Calculated properties

When vacancy-compensated In-doped Pca2₁ ZrO2, In on 6.25% of cation sites and vacancies on 1.56% of O sites (coherent with the (001) plane of the polar phase at 0% biaxial strain, in its own most stable orientation, one SQS supercell (Zr30In2O63)) is calculated with HSE06 on r²SCAN+rVV10 geometries (remark: not checked against measurements), the theoretical band gap (counting any defect levels) is 5.0 eV. When Na-doped KTaO3 perovskite (2 Na replacing K per 8 f.u.) (single stress-free SQS cell, P4/mmm) is calculated with DFT-LDA (remark: not checked against measurements), the theoretical band gap is 2.1 eV. We ran DFT-LDA on antipolar orthorhombic (Pbca) Hf0.5Zr0.5O2 with Y on 12.5% of the cation sites and compensating vacancies on 3.12% of the O sites (clamped to the polar phase's (111) plane at 0% biaxial strain, in its own lowest orientation, one quasi-random Hf14Zr14Y4O62 cell) (remark: not checked against measurements) and found that its theoretical band gap (counting any defect levels) is 3.8 eV. We ran HSE06 on r²SCAN+rVV10 geometries on (Mg, Ti)-codoped w-GaN with Mg on 16.7% and Ti on 16.7% of cation sites ((0001)-oriented film at 0% biaxial strain, single Ga32Mg8Ti8N48 special quasirandom structure, lowest unconstrained polarization-switching path found for 48 formula units) and found that its theoretical band gap (at the transition state) is 2.6 eV. When zb-AlN:B,Gd with B on 16.7% and Gd on 16.7% of cation sites (cell and ions relaxed to zero stress, single Al32B8Gd8N48 SQS cell) is calculated with DFT-LDA (remark: the same calculation in HSE06 missed its lab check; 4f levels left out), the theoretical band gap (counting any defect levels) is 1.8 eV. We ran DFT-LDA on manganese-doped ZnO, hexagonal BN-like polymorph with planarity enforced, 4.17% cation-site doping (cell and ions relaxed to zero stress, single Zn46Mn2O48 SQS cell) (remark: the same calculation in HSE06 missed its lab check; a structure has almost no gap, so the k-mesh may be too coarse) and found that its theoretical band gap (counting any defect levels) is 0.0 eV. When (Be, Hf)-codoped w-AlN with Be on 25% and Hf on 25% of cation sites (cell and ions relaxed to zero stress, single Al24Be12Hf12N48 SQS cell) is calculated with HSE06 on r²SCAN+rVV10 geometries (remark: this method missed its lab check), the theoretical band gap (counting any defect levels) is 3.5 eV. When polar orthorhombic (Pca21) HfO2 with Sr on 6.25% of the cation sites and Nb on 12.5% of the cation sites (stress-free, one quasi-random Hf26Nb4Sr2O64 cell, uniform polarization reversal through the tetragonal structure) is calculated with HSE06 on r²SCAN+rVV10 geometries (remark: the tetragonal structure is distorted), the theoretical band gap (at the transition state) is 4.5 eV.